Ba2RhNi2 (R-3m)
functional: HSE06 hybrid DFT
remark: doubtful: it includes the strain energy of another functional's geometry
formation energy: -0.12 eV per atom